(110) SnP surface (space group I4mm), 5.4 Å film
functional: DFT-LDA
remark: doubtful
density of states within about 0.2 eV of the Fermi energy: 0.415 states/eV per atom

CaGe, (001) film, about 8 Å thick, with La for the outermost Ca
functional: DFT-LDA
density of states within about 0.2 eV of the Fermi energy: 0.449 states/eV per atom

(010) Ni2GaAs surface (space group Pmc2_1), 11.4 Å film
functional: GGA-PBEsol
density of states within about 0.2 eV of the Fermi energy: 0.380 states/eV per atom

FeCo2Pt (space group Pmmm)
functional: GGA-PBEsol
density of states within about 0.2 eV of the Fermi energy: 1.005 states/eV per atom
mean carrier speed at the Fermi energy: 2.931 10⁵ m/s
spin polarisation near the Fermi level: -51.77 %
arithmetic mean of the Voigt and Reuss shear moduli: 101.4 GPa
modulus of elasticity (Hill average): 266.0 GPa
maximum site-projected spin moment: 2.623 μB

Li2AgAl (space group F-43m)
functional: GGA-PBE
density of states within about 0.2 eV of the Fermi energy: 0.321 states/eV per atom
mean carrier speed at the Fermi energy: 9.977 10⁵ m/s

(010) ordered TiSi0.5Ge0.5 surface (space group Cmmm), 8.6 Å film
functional: vdW-DF-C09
density of states within about 0.2 eV of the Fermi energy: 0.730 states/eV per atom

SnSi2Ge3 (space group P3m1)
functional: GGA-PBE
remark: doubtful
density of states within about 0.2 eV of the Fermi energy: 0.052 states/eV per atom

(100) IrCo2 surface (space group Immm), 6.4 Å film
functional: revPBE
remark: doubtful
density of states within about 0.2 eV of the Fermi energy: 2.128 states/eV per atom